DFT results

Q: What does PBE0-D3(BJ)//ωB97X-D3(BJ) give for the Sn⁺ + O + 2e⁻ channel of gas-phase SnO electron ionization (remark: not checked against measurements)?
A: The thermochemical reaction threshold ΔE(0 K) is 12.29 eV.

Task: estimate the r2SCAN-D4//ωB97X-D3(BJ) result for the gas-phase DEA channel BBr₃(py) + e⁻ → Br⁻ + BBr₂(py) (py: pyridine) (remark: not checked against measurements).
Answer: thermochemical reaction threshold ΔE(0 K) -0.49 eV

Task: estimate the ωB97M-V//ωB97X-D3(BJ) result for the gas-phase dissociative ionization e⁻ + AlCl2(SH) → AlCl2⁺ + SH + 2 e⁻ (remark: not checked against measurements).
Answer: thermochemical reaction threshold ΔE(0 K) 11.77 eV

Task: estimate the B2GP-PLYP-D3(BJ)//ωB97X-D3(BJ) result for the gas-phase dissociative electron attachment e⁻ + tBuCl → tBu⁻ + Cl (parent molecule: tert-butyl chloride) (remark: not checked against measurements).
Answer: thermochemical reaction threshold ΔE(0 K) 3.65 eV